First-principles data

1. GeSe [Pmma, no. 51], on the lattice of GeS: mBEEF DOS within ~0.2 eV of E_F 0.053 states/eV per atom
2. TiWO₅ [Amm2, no. 38], -3% biaxial strain in the (010) plane: LAK DOS within ~0.2 eV of E_F 0.066 states/eV per atom
3. ScSi₂ [C2/m, no. 12]: r2SCAN DOS within ~0.2 eV of E_F 0.350 states/eV per atom
4. Zr₂Ag₂Tl₃Sn [Fmmm, no. 69]: rMS-RPBEl DOS within ~0.2 eV of E_F 0.410 states/eV per atom
5. K₂MgCoH₆ [P3̄m1, no. 164], at 10 GPa: AM05 DOS within ~0.2 eV of E_F 0.282 states/eV per atom
6. V6WNb [P4/mmm]: LDA DOS within ~0.2 eV of E_F 1.645 states/eV per atom
7. HfCr₂In [P4/mmm, no. 123]: AM05 (remark: not the ground state; doubtful) DOS within ~0.2 eV of E_F 0.933 states/eV per atom, average Fermi velocity 2.417 10⁵ m/s, spin polarisation of the electronic states near the Fermi level -37.87 %
8. Ti₂Ag₅ [R3̄m, no. 166], at 3 GPa: MS-PBEl DOS within ~0.2 eV of E_F 0.546 states/eV per atom
9. SnCN₂ [R3̄m, no. 166], on the lattice of ZnCN2: HSE06 DOS within ~0.2 eV of E_F 0.128 states/eV per atom
10. Mo₂N [P4₂/mnm, no. 136]: WC DOS within ~0.2 eV of E_F 0.722 states/eV per atom
11. epsilon-FeSi-type NiSi, +3% shear strain between [001] and [110]: r2SCAN DOS within ~0.2 eV of E_F 0.308 states/eV per atom, energy relative to the unstrained structure 2.479 meV atom⁻¹, tangential stress 2.191 GPa
12. WMoRuNi [Pmm2], -0.8% uniaxial strain along [010]: LDA DOS within ~0.2 eV of E_F 0.962 states/eV per atom, average Fermi velocity 3.395 10⁵ m/s
13. Ta2N [P-31m], +2.4% uniaxial strain along [1-100], other dimensions held: r2SCAN DOS within ~0.2 eV of E_F 0.343 states/eV per atom, uniaxial stress (tension positive) 11.09 GPa
14. TaNbPtCo3 [R3m]: PBEsol DOS within ~0.2 eV of E_F 1.408 states/eV per atom
15. 1T-VS₂: r2SCAN+D3(BJ) DOS within ~0.2 eV of E_F 0.728 states/eV per atom, average Fermi velocity 3.104 10⁵ m/s, G_VRH 37.00 GPa, VRH-averaged elastic modulus E 89.35 GPa, elastic constant C11 186.3 GPa, elastic constant C12 31.09 GPa
16. Co4NiSi5 [P4/m]: SOGGA DOS within ~0.2 eV of E_F 0.580 states/eV per atom, spin polarisation of the electronic states near the Fermi level -0.21 %, largest local magnetic moment (spin contribution) 0.145 μ_B
17. LaNiIn [P6̄2m, no. 189]: TPSS DOS within ~0.2 eV of E_F 0.790 states/eV per atom
18. Ru₃Mo₃Ni₂ [P4mm, no. 99]: HSE06 DOS within ~0.2 eV of E_F 0.445 states/eV per atom, G_VRH 137.3 GPa, VRH-averaged elastic modulus E 353.4 GPa, elastic constant C11 398.1 GPa, elastic constant C12 223.3 GPa, elastic constant C13 206.6 GPa
19. LaB₆ [Pm3̄m, no. 221], on the lattice of CaB6: rSCAN DOS within ~0.2 eV of E_F 0.121 states/eV per atom
20. Ba₂Sr₂LiZn [Amm2, no. 38], on the lattice of Ba2Ca2LiZn: BEEF-vdW DOS within ~0.2 eV of E_F 1.254 states/eV per atom
21. WCo2Al [Fm-3m]: TM DOS within ~0.2 eV of E_F 0.573 states/eV per atom, average Fermi velocity 3.296 10⁵ m/s, spin polarisation of the electronic states near the Fermi level 58.08 %, largest local magnetic moment (spin contribution) 1.257 μ_B
22. Zr6NiSn2 [P-62m], on the lattice of Zr6NiGa2: GAM DOS within ~0.2 eV of E_F 0.804 states/eV per atom
23. L12 Pt₃In [Pm3̄m, no. 221], +0.8% uniaxial strain along [110]: OFR2 DOS within ~0.2 eV of E_F 0.744 states/eV per atom, average Fermi velocity 4.027 10⁵ m/s, energy relative to the unstrained structure 0.615 meV atom⁻¹, uniaxial stress (tension positive) 1.523 GPa
24. Ba₂AuCuAs₂ [P6̄m2, no. 187], at 8 GPa: r2SCAN+D3(BJ) DOS within ~0.2 eV of E_F 0.075 states/eV per atom